{"compound": "Sn-O bond-breaking step in the wet etch of SnF3-OSi(OH)3 (cluster model of Sn silicate) by aqueous H2O2 (O-O bond retained)", "system": "1 M etchant, 3 more waters treated explicitly, bond from the metal to the incoming group forms first", "method": "PBE0-D3(BJ)/SMD//B3LYP-D4", "remark": "this method missed its lab check; the change with temperature is unreliable; the metal has fewer neighbors than in many solids, so may react far more easily than its film; the metal may hold too few waters; ωB97M-V's barriers on metals are below measured ones; forms with a further bridge, which can be much lower, were left out", "common logarithm of the transition-state theory (TST) rate per bond per second in 1 molar etchant at 80 °C": 2.5}
{"compound": "F⁻ attack on the Si-N bond of SiF2-NH in the SiF2NH(SiH2NH) ring, a silicon nitride cluster model, in water", "system": "plus 3 explicit H2O, etchant conc. 1 M, proceeding associatively", "method": "r²SCAN-D4/SMD//B3LYP-D4", "remark": "this method missed its lab check; the change with temperature is unreliable; ωB97M-V's Si-N barriers are far below those from measured etch rates", "common logarithm of the transition-state theory (TST) rate per bond per second in 1 molar etchant at 80 °C": 7.4}
{"compound": "the aqueous cleavage of the B-O bond of BF2-OSi(OH)3 (a cluster model of borosilicate glass) by H2PO4⁻", "system": "3 further explicit waters, etchant at 1 mol/L, associative path", "method": "ωB97M-V/C-PCM//B3LYP-D4", "remark": "this method missed its lab check; the change with temperature is unreliable; rough, as its top isn't a saddle", "common logarithm of the transition-state theory (TST) rate per bond per second in 1 molar etchant at 80 °C": 1.8, "common logarithm of the transition-state theory (TST) rate per bond per second in 1 molar etchant at 160 °C": 4.0}
{"compound": "Si-Si bond of SiH(OH)-Si on an edge of an H-terminated ten-atom silicon cluster (a (100) surface model), oxidized by H2O2 in the presence of HF in water", "system": "multi-step oxidation pathway, 3 extra explicit waters, 1 mol L⁻¹ pre-associated etchant", "method": "LC-ωPBE-D3(BJ)/SMD//B3LYP-D4", "remark": "this method missed its lab check; the change with temperature is unreliable", "lg(k/s⁻¹) per bond from Eyring theory at 80 °C and c(preassociated etchant) = 1 mol/L": -2.2}
{"compound": "HF-induced splitting of VO(OH)2-OVO(OH)2 (V2O5 model cluster) at its V–O bond under aqueous conditions", "system": "1 M etchant, 3 more waters treated explicitly, bond from the metal to the incoming group forms first", "method": "PBE0-D3(BJ)/SMD//B3LYP-D4", "remark": "this method missed its lab check; the metal has fewer neighbors than in many solids, so may react far more easily than its film; the metal may hold too few waters; ωB97M-V's barriers on metals are below measured ones; forms with a further bridge, which can be much lower, were left out", "common logarithm of the transition-state theory (TST) rate per bond per second in 1 molar etchant at 25 °C": 2.7}
{"compound": "the aqueous cleavage of the Ge-Ge bond of GeH3-GeH3 (a cluster model of germanium) by acid hydrolysis with H3O⁺", "system": "3 further explicit waters, etchant at 1 mol/L, direct path with no adduct", "method": "ωB97M-V/C-PCM//B3LYP-D4", "remark": "this method missed its lab check; the change with temperature is unreliable; ωB97M-V's barriers for Ge and SiGe are far above those from measured etch rates", "common logarithm of the transition-state theory (TST) rate per bond per second in 1 molar etchant at 80 °C": -18.2, "common logarithm of the transition-state theory (TST) rate per bond per second in 1 molar etchant at 160 °C": -13.9}
{"compound": "aqueous oxidation of the Ge-Si bond of GeH2-Si on an edge of a ten-atom cage cut from silicon and capped with H, as on a (100) face, with Si elsewhere (a cluster model of SiGe) by H2O2", "system": "with 3 extra water molecules treated explicitly, 1 mol L⁻¹ etchant, oxidation via a multistep mechanism", "method": "ωB97M-V/C-PCM//B3LYP-D4", "remark": "this method missed its lab check; the change with temperature is unreliable; ωB97M-V's barriers for Ge and SiGe are far above those from measured etch rates", "common logarithm of the transition-state theory (TST) rate per bond per second in 1 molar etchant at 80 °C": -10.0}
{"compound": "the aqueous cleavage of the Si-Si bond of SiH(SiH3)2-SiH3 (a cluster model of silicon) by F⁻", "system": "6 further explicit waters, etchant at 1 mol/L, direct path with no adduct", "method": "PBE0-D3(BJ)/SMD//B3LYP-D4", "remark": "this method missed its lab check; the change with temperature is unreliable", "common logarithm of the transition-state theory (TST) rate per bond per second in 1 molar etchant at 80 °C": -6.8}
{"compound": "the aqueous cleavage of the Ti-O bond of Ti(OH)3-OTi(OH)3 (a cluster model of TiO2) by H3PO4", "system": "4 further explicit waters, etchant at 1 mol/L, a path on which the metal first binds the new group", "method": "LC-ωPBE-D3(BJ)/SMD//B3LYP-D4", "remark": "this method missed its lab check; the change with temperature is unreliable; a lower path may exist; the metal has fewer neighbors than in many solids, so may react far more easily than its film; the metal may hold too few waters; ωB97M-V's barriers on metals are below measured ones; forms with a further bridge, which can be much lower, were left out", "common logarithm of the transition-state theory (TST) rate per bond per second in 1 molar etchant at 80 °C": 6.3, "common logarithm of the transition-state theory (TST) rate per bond per second in 1 molar etchant at 160 °C": 7.6}
{"compound": "Si-O cleavage in Si(CH2CH2CF3)(OH)2-OSiH3, a model cluster for a low-k film or a monolayer of silane, by HF(aq) accompanied by H3O⁺", "system": "3 additional explicit water molecules, 1 M preassociated etchant, associative pathway", "method": "PBE0-D3(BJ)/SMD//B3LYP-D4", "remark": "this method missed its lab check; the change with temperature is unreliable", "lg(k/s⁻¹) per bond from Eyring theory at 80 °C and c(preassociated etchant) = 1 mol/L": -0.1}
{"compound": "water-induced Y–O bond scission in aqueous Y(OH)F(H2O)-OY(OH)2(H2O) (a molecular model of Y2O3)", "system": "hydrolysis in pure water, 3 additional explicit water molecules", "method": "ωB97M-V/C-PCM//B3LYP-D4", "remark": "this method missed its lab check; the change with temperature is unreliable; the metal has fewer neighbors than in many solids, so may react far more easily than its film; the metal may hold too few waters; ωB97M-V's barriers on metals are below measured ones; forms with a further bridge, which can be much lower, were left out", "log10 of the Eyring rate constant per bond (s⁻¹) in pure water at 80 °C": 5.4, "log10 of the Eyring rate constant per bond (s⁻¹) in pure water at 160 °C": 6.5}
{"compound": "bond-breaking attack by aqueous F⁻ on the Si–O bond of the Al-silicate model cluster SiF3–OAl(OH)2(H2O)", "system": "plus 3 explicit H2O, etchant conc. 1 M, proceeding associatively", "method": "LC-ωPBE-D3(BJ)/SMD//B3LYP-D4", "remark": "this method missed its lab check; the change with temperature is unreliable; the metal has fewer neighbors than in many solids, so may react far more easily than its film; the metal may hold too few waters; forms with a further bridge, which can be much lower, were left out", "common logarithm of the transition-state theory (TST) rate per bond per second in 1 molar etchant at 80 °C": 7.8}
{"compound": "the aqueous cleavage of the Si-H bond of SiH3-H by NH2O⁻", "system": "3 further explicit waters, etchant at 1 mol/L, associative path", "method": "r²SCAN-D4/SMD//B3LYP-D4", "remark": "this method missed its lab check; the change with temperature is unreliable", "common logarithm of the transition-state theory (TST) rate per bond per second in 1 molar etchant at 80 °C": 3.2}
{"compound": "HF2⁻-induced splitting of SiH2(GeH3)-GeH3 (SiGe model cluster) at its Si–Ge bond under aqueous conditions", "system": "1 additional explicit water molecule(s), etchant 1 mol/L, associative pathway", "method": "DLPNO-CCSD(T)/CBS//B3LYP-D4 plus ωB97M-V/SMD solvation", "remark": "this method missed its lab check; the change with temperature is unreliable; a lower path may exist; with so few waters the barrier may be far off; ωB97M-V's barriers for Ge and SiGe are far above those from measured etch rates", "common logarithm of the transition-state theory (TST) rate per bond per second in 1 molar etchant at 80 °C": -4.1}
{"compound": "Si-C bond rupture in the Si(OH)3-CH2F model cluster by OH⁻(aq), representing a pristine or plasma-processed low-k film", "system": "plus 3 explicit H2O, etchant conc. 1 M, proceeding associatively", "method": "r²SCAN-D4/SMD//B3LYP-D4", "remark": "this method missed its lab check; the change with temperature is unreliable", "common logarithm of the transition-state theory (TST) rate per bond per second in 1 molar etchant at 80 °C": -3.0}
{"compound": "aqueous cleavage of the Si-O bond of SiH2(SiH3)-OH (a cluster model of silicon) by F⁻", "system": "plus 3 explicit H2O, etchant conc. 1 M, proceeding associatively", "method": "r²SCAN-D4/SMD//B3LYP-D4", "remark": "this method missed its lab check; the change with temperature is unreliable; rough, as its top isn't a saddle", "common logarithm of the transition-state theory (TST) rate per bond per second in 1 molar etchant at 80 °C": -0.6}
{"compound": "the aqueous cleavage of the Zr-N bond of ZrF3-NH2 (a cluster model of the oxidised surface of a nitride of Zr) by acid hydrolysis with H3O⁺", "system": "3 further explicit waters, etchant at 1 mol/L, hydrolysis", "method": "ωB97M-V/C-PCM//B3LYP-D4", "remark": "this method missed its lab check; the change with temperature is unreliable; the metal has fewer neighbors than in many solids, so may react far more easily than its film; the metal may hold too few waters; ωB97M-V's barriers on metals are below measured ones", "common logarithm of the transition-state theory (TST) rate per bond per second in 1 molar etchant at 80 °C": 7.3, "common logarithm of the transition-state theory (TST) rate per bond per second in 1 molar etchant at 160 °C": 8.5}
{"compound": "the aqueous cleavage of the B-O bond of [BF3-OSiH3]⁻ (a cluster model of borosilicate glass) by water", "system": "3 further explicit waters, in pure water, direct path with no adduct", "method": "PBE0-D3(BJ)/SMD//B3LYP-D4", "remark": "this method missed its lab check; the change with temperature is unreliable", "log10 of the Eyring rate constant per bond (s⁻¹) in pure water at 80 °C": -12.0, "log10 of the Eyring rate constant per bond (s⁻¹) in pure water at 160 °C": -8.5}
{"compound": "aqueous scission of the Si-Si bond in Si(OH)2-Si by water, assisted by NH3, on the edge of a 10-atom silicon cage terminated with H, a cluster model of Si (100)", "system": "plus 3 explicit H2O, etchant conc. 1 M, proceeding associatively", "method": "PBE0-D3(BJ)/SMD//B3LYP-D4", "remark": "this method missed its lab check; the change with temperature is unreliable", "common logarithm of the transition-state theory (TST) rate per bond per second in 1 molar etchant at 80 °C": 4.7}
{"compound": "HF-induced splitting of WO2(OH)-OWO2OH (WO3 model cluster) at its W–O bond under aqueous conditions", "system": "no further explicit solvent waters, etchant at 1 M, metal binds the new group first", "method": "LC-ωPBE-D3(BJ)/SMD//B3LYP-D4", "remark": "this method missed its lab check; the change with temperature is unreliable; the metal has fewer neighbors than in many solids, so may react far more easily than its film; the metal may hold too few waters; ωB97M-V's barriers on metals are below measured ones; forms with a further bridge, which can be much lower, were left out", "common logarithm of the transition-state theory (TST) rate per bond per second in 1 molar etchant at 80 °C": 5.9}
{"compound": "the aqueous cleavage of the In-O bond of In(OH)2(H2O)-OIn(OH)2(H2O) (a cluster model of In2O3) by HF", "system": "3 further explicit waters, etchant at 1 mol/L, a path on which the metal first binds the new group", "method": "r²SCAN-D4/SMD//B3LYP-D4", "remark": "this method missed its lab check; the change with temperature is unreliable; the metal has fewer neighbors than in many solids, so may react far more easily than its film; the metal may hold too few waters; ωB97M-V's barriers on metals are below measured ones; forms with a further bridge, which can be much lower, were left out", "common logarithm of the transition-state theory (TST) rate per bond per second in 1 molar etchant at 80 °C": 7.7}
{"compound": "aqueous hydrolysis of the Si–P bond in the SiF3–PH2 cluster model of P-doped Si", "system": "3 additional explicit water molecules, pure water, associative mechanism", "method": "ωB97M-V/C-PCM//B3LYP-D4", "remark": "this method missed its lab check; the change with temperature is unreliable", "log10 of the Eyring rate constant per bond (s⁻¹) in pure water at 80 °C": 3.8, "log10 of the Eyring rate constant per bond (s⁻¹) in pure water at 160 °C": 3.9}
{"compound": "water-induced Ga–O bond scission in aqueous GaCl2(H2O)-OGa(OH)2(H2O) (a molecular model of Ga2O3)", "system": "hydrolysis in pure water, 3 additional explicit water molecules", "method": "r²SCAN-D4/SMD//B3LYP-D4", "remark": "this method missed its lab check; the change with temperature is unreliable; the metal has fewer neighbors than in many solids, so may react far more easily than its film; the metal may hold too few waters; ωB97M-V's barriers on metals are below measured ones; forms with a further bridge, which can be much lower, were left out", "log10 of the Eyring rate constant per bond (s⁻¹) in pure water at 80 °C": 8.2, "log10 of the Eyring rate constant per bond (s⁻¹) in pure water at 160 °C": 8.0}
{"compound": "the aqueous cleavage of the Al-N bond of Al(NH2)2(NH3)-NHAl(NH2)2(NH3) (a cluster model of AlN) by H3PO4", "system": "3 further explicit waters, etchant at 1 mol/L, a path on which the metal first binds the new group", "method": "ωB97M-V/C-PCM//B3LYP-D4", "remark": "this method missed its lab check; the change with temperature is unreliable; the metal has fewer neighbors than in many solids, so may react far more easily than its film; the metal may hold too few waters; ωB97M-V's barriers on metals are below measured ones; forms with a further bridge, which can be much lower, were left out", "common logarithm of the transition-state theory (TST) rate per bond per second in 1 molar etchant at 80 °C": 5.9, "common logarithm of the transition-state theory (TST) rate per bond per second in 1 molar etchant at 160 °C": 7.3}